{"formula": "yttrium niobate", "sg": "P21", "xc": "PW91", "conduction-band effective mass [m_e]": 2.00}
{"formula": "Ge3SSe2SnTe", "sg": "Pm", "case": "superlattice period 1 + 1", "xc": "SCAN", "conduction-band effective mass [m_e]": 0.25}